Within transition-state theory on optB88-vdW//r2SCAN+rVV10, MoO2Cl2 adsorbed on a full inhibitor layer of 3-hexyne (bound by hexyne → C6H9* + ½ H2; 3.4 per nm²) on bare W(110) surface (1.48 nm² cell) (remark: not checked against measurements; with estimated vibrations) is found to have an Arrhenius E_a for molecular desorption at 400 °C of 0.53 eV, a common logarithm of k_des in s⁻¹ for the molecularly adsorbed species leaving intact at 250 °C of 11.3, a common logarithm of k_des in s⁻¹ for the molecularly adsorbed species leaving intact at 400 °C of 12.5 and a common logarithm of k_des in s⁻¹ for the molecularly adsorbed species leaving intact at 550 °C of 13.2. MoCl5 adsorbed on a full inhibitor layer of acetylacetone (enol) (bound by Hacac + OH* → C5H7O2* + H2O; 3.6 per nm²) on amorphous Al2O3 with 7.2×10¹⁴ OH/cm² (1.11 nm² cell) was studied in transition-state theory on HSE06-D3(BJ)//r2SCAN+rVV10 (remark: not checked against measurements; one patch of a glass that a learned potential made; the adsorbed precursor is ionized, so this holds only at about one per cell; the slab has a lower form; with estimated vibrations), where its Arrhenius E_a for molecular desorption at 400 °C equals 0.82 eV, its common logarithm of k_des in s⁻¹ for the molecularly adsorbed species leaving intact at 250 °C equals 8.6, its common logarithm of k_des in s⁻¹ for the molecularly adsorbed species leaving intact at 400 °C equals 10.4 and its common logarithm of k_des in s⁻¹ for the molecularly adsorbed species leaving intact at 550 °C equals 11.5. Within transition-state theory on ωB97M-V//r2SCAN+rVV10, tetrakis(dimethylamido)hafnium adsorbed on a full inhibitor layer of hexamethyldisilazane (bound by SiMe3(NHSiMe3) + H* → SiC3H9* + SiC3H11N; 2.5 per nm²), less one molecule per cell, on amorphous HfO2 with 6.7×10¹⁴ OH/cm² (1.19 nm² cell) (remark: not checked against measurements; one patch of a glass that a learned potential made; with estimated vibrations) is found to have an Arrhenius E_a for molecular desorption at 250 °C of 1.02 eV, a common logarithm of k_des in s⁻¹ for the molecularly adsorbed species leaving intact at 150 °C of 6.9, a common logarithm of k_des in s⁻¹ for the molecularly adsorbed species leaving intact at 250 °C of 9.2 and a common logarithm of k_des in s⁻¹ for the molecularly adsorbed species leaving intact at 350 °C of 10.8. Tricarbonyl(cycloheptatriene)molybdenum adsorbed on a full inhibitor layer of (dimethylamino)trimethylsilane (bound by SiMe3(NMe2) + H* → SiC3H9* + C2H7N; 2.8 per nm²), less one molecule per cell, on amorphous SiO2 with 4.1 OH per nm² (1.45 nm² cell) was studied in transition-state theory on ωB97M-V//r2SCAN+rVV10 (remark: not checked against measurements; one patch of a glass that a learned potential made; the slab has a lower form; with estimated vibrations), where its Arrhenius E_a for molecular desorption at 250 °C equals 0.71 eV, its common logarithm of k_des in s⁻¹ for the molecularly adsorbed species leaving intact at 150 °C equals 9.5, its common logarithm of k_des in s⁻¹ for the molecularly adsorbed species leaving intact at 250 °C equals 11.1 and its common logarithm of k_des in s⁻¹ for the molecularly adsorbed species leaving intact at 350 °C equals 12.2. Chlorotrimethylsilane adsorbed on bare Ru(0001) surface (1.01 nm² cell) was studied in transition-state theory on rev-vdW-DF2//r2SCAN+rVV10 (remark: this method missed its lab check on desorption), where its Arrhenius E_a for molecular desorption at 250 °C equals 0.59 eV, its common logarithm of k_des in s⁻¹ for the molecularly adsorbed species leaving intact at 150 °C equals 8.8, its common logarithm of k_des in s⁻¹ for the molecularly adsorbed species leaving intact at 250 °C equals 10.2, its common logarithm of k_des in s⁻¹ for the molecularly adsorbed species leaving intact at 350 °C equals 11.1 and its common logarithm of k_des in s⁻¹ for the molecularly adsorbed species leaving intact at 450 °C equals 11.7. Within transition-state theory on r2SCAN+rVV10, tricarbonyl(trimethylenemethane)ruthenium adsorbed on a full inhibitor layer of acetylacetone (enol) (bound by Hacac → C5H7O2* + ½ H2; 3.3 per nm²), less one molecule per cell, on bare Mo(110) surface (1.54 nm² cell) (remark: not checked against measurements; it binds more strongly between the inhibitors; rates may be too high at low temperature; with estimated vibrations) is found to have an Arrhenius E_a for molecular desorption at 250 °C of 0.83 eV, a log10 of the desorption prefactor of the molecularly adsorbed species in s⁻¹ at 250 °C of 20.0, a common logarithm of k_des in s⁻¹ for the molecularly adsorbed species leaving intact at 150 °C of 10.1 and a common logarithm of k_des in s⁻¹ for the molecularly adsorbed species leaving intact at 250 °C of 12.0. SiH2I2 adsorbed on amorphous Si3N4 with 4.3 NH2 and 4.3 NH per nm² (1.16 nm² cell) was studied in transition-state theory on rev-vdW-DF2//r2SCAN+rVV10 (remark: not checked against measurements; one patch of a glass that a learned potential made; the adsorbed molecule has a nearly broken bond; the slab has a lower form), where its Arrhenius E_a for molecular desorption at 250 °C equals 0.78 eV, its common logarithm of k_des in s⁻¹ for the molecularly adsorbed species leaving intact at 150 °C equals 8.3, its common logarithm of k_des in s⁻¹ for the molecularly adsorbed species leaving intact at 250 °C equals 10.1, its common logarithm of k_des in s⁻¹ for the molecularly adsorbed species leaving intact at 350 °C equals 11.3 and its common logarithm of k_des in s⁻¹ for the molecularly adsorbed species leaving intact at 450 °C equals 12.2. GeCl4 adsorbed on a-Si2N2O with mixed termination (1.7 NH2 + 3.4 OH + 3.4 NH per nm²) (1.18 nm² cell) was studied in transition-state theory on ωB97M-V//r2SCAN+rVV10 (remark: not checked against measurements; includes a surface proton's move; one patch of a glass that a learned potential made; the slab has a lower form), where its Arrhenius E_a for molecular desorption at 250 °C equals 0.55 eV, its common logarithm of k_des in s⁻¹ for the molecularly adsorbed species leaving intact at 150 °C equals 11.0, its common logarithm of k_des in s⁻¹ for the molecularly adsorbed species leaving intact at 250 °C equals 12.3 and its common logarithm of k_des in s⁻¹ for the molecularly adsorbed species leaving intact at 350 °C equals 13.1. Within transition-state theory on rev-vdW-DF2//r2SCAN+rVV10, MoCl5 adsorbed on a full inhibitor layer of 1,3-dimethylimidazol-2-ylidene (bound by IMe → C5H7N2* + ½ H2; 3.4 per nm²) on clean TiN(100) (1.78 nm² cell) (remark: not checked against measurements; with estimated vibrations) is found to have an Arrhenius E_a for molecular desorption at 400 °C of 3.68 eV, a common logarithm of k_des in s⁻¹ for the molecularly adsorbed species leaving intact at 250 °C of -16.2, a common logarithm of k_des in s⁻¹ for the molecularly adsorbed species leaving intact at 400 °C of -8.3 and a common logarithm of k_des in s⁻¹ for the molecularly adsorbed species leaving intact at 550 °C of -3.3. HfCl4 adsorbed on a full inhibitor layer of aniline (bound by aniline + OH* → C6H6N* + H2O; 4.3 per nm²) on amorphous InGaZnO4 with 6.9 OH per nm² (1.16 nm² cell) was studied in transition-state theory on r2SCAN+rVV10 (remark: not checked against measurements; one patch of a glass that a learned potential made; the slab has a lower form; with estimated vibrations), where its Arrhenius E_a for molecular desorption at 250 °C equals 0.45 eV, its log10 of the desorption prefactor of the molecularly adsorbed species in s⁻¹ at 250 °C equals 16.5, its common logarithm of k_des in s⁻¹ for the molecularly adsorbed species leaving intact at 150 °C equals 11.1, its common logarithm of k_des in s⁻¹ for the molecularly adsorbed species leaving intact at 250 °C equals 12.1 and its common logarithm of k_des in s⁻¹ for the molecularly adsorbed species leaving intact at 350 °C equals 12.8. Dichlorobis(cyclopentadienyl)hafnium adsorbed on bare Pt(111) surface (1.07 nm² cell) was studied in transition-state theory on rev-vdW-DF2//r2SCAN+rVV10 (remark: this method missed its lab check on desorption; a lower, reacted state exists; its electronic state is in doubt), where its Arrhenius E_a for molecular desorption at 250 °C equals 1.11 eV, its common logarithm of k_des in s⁻¹ for the molecularly adsorbed species leaving intact at 150 °C equals 4.8, its common logarithm of k_des in s⁻¹ for the molecularly adsorbed species leaving intact at 250 °C equals 7.4, its common logarithm of k_des in s⁻¹ for the molecularly adsorbed species leaving intact at 350 °C equals 9.1 and its common logarithm of k_des in s⁻¹ for the molecularly adsorbed species leaving intact at 450 °C equals 10.3. Within transition-state theory on r2SCAN+rVV10, MoCl5 adsorbed on a full inhibitor layer of aniline (bound by aniline → C6H6N* + ½ H2; 3.4 per nm²), less one molecule per cell, on bare WC(0001), ending in W (0.88 nm² cell) (remark: not checked against measurements; with estimated vibrations) is found to have an Arrhenius E_a for molecular desorption at 400 °C of 3.97 eV, a log10 of the desorption prefactor of the molecularly adsorbed species in s⁻¹ at 400 °C of 19.0, a common logarithm of k_des in s⁻¹ for the molecularly adsorbed species leaving intact at 250 °C of -19.3, a common logarithm of k_des in s⁻¹ for the molecularly adsorbed species leaving intact at 400 °C of -10.7 and a common logarithm of k_des in s⁻¹ for the molecularly adsorbed species leaving intact at 550 °C of -5.3.